{"formula": "Sr4Se3S", "sg": "R-3m", "xc": "G0W0 from r2SCAN (with r2SCAN's spin-orbit coupling added)", "theoretical least direct gap by G0W0 with spin-orbit coupling [eV]": 4.52, "theoretical excess of the least direct gap over the band gap by G0W0 with spin-orbit coupling [eV]": 0.61}
{"formula": "BaSn3O4", "sg": "P-62c", "xc": "G0W0 from r2SCAN (with r2SCAN's spin-orbit coupling added)", "theoretical least direct gap by G0W0 with spin-orbit coupling [eV]": 3.10, "theoretical excess of the least direct gap over the band gap by G0W0 with spin-orbit coupling [eV]": 0.00}
{"formula": "CdAs2", "sg": "I4_122", "xc": "G0W0 from r2SCAN (with r2SCAN's spin-orbit coupling added)", "theoretical least direct gap by G0W0 with spin-orbit coupling [eV]": 1.54, "theoretical excess of the least direct gap over the band gap by G0W0 with spin-orbit coupling [eV]": 0.60}
{"formula": "Mg2AsN3", "sg": "Cmc21", "xc": "G0W0 from r2SCAN (with r2SCAN's spin-orbit coupling added)", "theoretical least direct gap by G0W0 with spin-orbit coupling [eV]": 4.76, "theoretical excess of the least direct gap over the band gap by G0W0 with spin-orbit coupling [eV]": 0.10}
{"formula": "chalcopyrite BeSiAs2", "sg": "I-42d", "xc": "G0W0 from r2SCAN (with r2SCAN's spin-orbit coupling added)", "theoretical least direct gap by G0W0 with spin-orbit coupling [eV]": 1.87, "theoretical excess of the least direct gap over the band gap by G0W0 with spin-orbit coupling [eV]": 0.05}
{"formula": "Na2CuP", "sg": "Cmcm", "xc": "G0W0 from r2SCAN (with r2SCAN's spin-orbit coupling added)", "theoretical least direct gap by G0W0 with spin-orbit coupling [eV]": 1.40, "theoretical excess of the least direct gap over the band gap by G0W0 with spin-orbit coupling [eV]": 0.33}
{"formula": "Rb2GeTeO6", "sg": "R3", "xc": "G0W0 from r2SCAN (with r2SCAN's spin-orbit coupling added)", "theoretical least direct gap by G0W0 with spin-orbit coupling [eV]": 5.78, "theoretical excess of the least direct gap over the band gap by G0W0 with spin-orbit coupling [eV]": 0.19}
{"formula": "SiPN3", "sg": "P2_1", "xc": "G0W0 from r2SCAN", "theoretical least direct gap by G0W0 with spin-orbit coupling [eV]": 6.84, "theoretical excess of the least direct gap over the band gap by G0W0 with spin-orbit coupling [eV]": 0.11}
{"formula": "Sr4Ti5Si4O22", "sg": "C2/m", "xc": "G0W0 from r2SCAN (with r2SCAN's spin-orbit coupling added)", "theoretical least direct gap by G0W0 with spin-orbit coupling [eV]": 4.51, "theoretical excess of the least direct gap over the band gap by G0W0 with spin-orbit coupling [eV]": 0.01}
{"formula": "chalcopyrite ZnGeP2", "xc": "G0W0 from r2SCAN (with r2SCAN's spin-orbit coupling added)", "theoretical least direct gap by G0W0 with spin-orbit coupling [eV]": 2.10, "theoretical excess of the least direct gap over the band gap by G0W0 with spin-orbit coupling [eV]": 0.11}
{"formula": "pyrite-type MgTe2", "sg": "Pa-3", "xc": "G0W0 from r2SCAN (with r2SCAN's spin-orbit coupling added)", "theoretical least direct gap by G0W0 with spin-orbit coupling [eV]": 2.10, "theoretical excess of the least direct gap over the band gap by G0W0 with spin-orbit coupling [eV]": 0.00}
{"formula": "ThTa2O7", "sg": "C2/m", "xc": "G0W0 from r2SCAN (with r2SCAN's spin-orbit coupling added)", "theoretical least direct gap by G0W0 with spin-orbit coupling [eV]": 4.57, "theoretical excess of the least direct gap over the band gap by G0W0 with spin-orbit coupling [eV]": 0.00}
{"formula": "In2TeSe", "sg": "P-6m2", "xc": "G0W0 from r2SCAN (with r2SCAN's spin-orbit coupling added)", "theoretical least direct gap by G0W0 with spin-orbit coupling [eV]": 0.80, "theoretical excess of the least direct gap over the band gap by G0W0 with spin-orbit coupling [eV]": 0.00}
{"formula": "Sn2GeSi", "sg": "I-42d", "xc": "G0W0 from r2SCAN (with r2SCAN's spin-orbit coupling added)", "theoretical least direct gap by G0W0 with spin-orbit coupling [eV]": 0.39, "theoretical excess of the least direct gap over the band gap by G0W0 with spin-orbit coupling [eV]": 0.00}
{"formula": "Ag2SiO3", "sg": "P2_12_12_1", "xc": "G0W0 from r2SCAN (with r2SCAN's spin-orbit coupling added)", "theoretical least direct gap by G0W0 with spin-orbit coupling [eV]": 2.34, "theoretical excess of the least direct gap over the band gap by G0W0 with spin-orbit coupling [eV]": 0.00}
{"formula": "PbLu2S4", "sg": "Pnma", "xc": "G0W0 from r2SCAN (with r2SCAN's spin-orbit coupling added)", "theoretical least direct gap by G0W0 with spin-orbit coupling [eV]": 3.21, "theoretical excess of the least direct gap over the band gap by G0W0 with spin-orbit coupling [eV]": 0.31}